* bare W(110) surface, surface W atom (bonded to 10 W, and to N of the adsorbate; 0.1 Å above the adsorbate-free surface's top heavy atom; one of 2 alike) beside intact adsorbed N2, 0.88 nm⁻² coverage: r2SCAN on r2SCAN+rVV10 geometries Bader charge of W (ground state) 0.33 e, Bader charge of W (with the core hole, counting its charge) -0.24 e